Computed values

HSE06 with spin–orbit coupling predicts that electrons in Cu2ZnSiSe4 (space group I-4) has a thermoelectric power (TEP) at 600 K with doping of 1e+18 per cubic centimetre of -348 μV K⁻¹, a thermoelectric power (TEP) at 600 K with doping of 1e+19 per cubic centimetre of -168 μV K⁻¹ and a thermoelectric power (TEP) at 600 K with doping of 1e+20 per cubic centimetre of -79 μV K⁻¹. HSE06 with spin–orbit coupling predicts that hole transport in rock-salt lead(II) telluride has a thermoelectric power (TEP) at 900 K with doping of 1e+18 per cubic centimetre of 3 μV K⁻¹, a thermoelectric power (TEP) at 900 K with doping of 1e+19 per cubic centimetre of 155 μV K⁻¹, a thermoelectric power (TEP) at 900 K with doping of 1e+20 per cubic centimetre of 280 μV K⁻¹ and a thermoelectric power (TEP) at 900 K with doping of 1e+21 per cubic centimetre of 138 μV K⁻¹.